DFT results

Compound; Space group; Method; ΔE_f [eV/atom]
LaY3Co4; Imm2, #44; DFT-PBEsol; -0.11
Ca4Pd4ZnAg; C2/m, #12; DFT-HSE06; -0.73
MgTiCu4; F-43m, #216; r²SCAN+SOC; -0.07
KGaPo2; I4/mcm; DFT-r2SCAN; -0.66
NiIn2; P4/mmm, #123; PET-OMat-S (machine-learned potential); -0.08
SrPt3Ga2; P6/mmm, #191; PET-MAD-S 1.6 (machine-learned potential); -0.94
Ti2W3C2N3; P3m1, #156; DFT-PBEsol; -0.74
Zn2Si2PSb3; C2, #5; MACE-MPA-0 (machine-learned potential); -0.04
PdAuMg; I4mm; LAK; -0.49
CdHgZn3S3Te2; Cm, #8; DFT-HSE06; -0.65
Sr2LaRu3O9; P-3m1, #164; DFT-HSE06; -1.96
CsRb2TlCl4; I4/mmm, #139; r²SCAN+D3(BJ)-ATM; -2.01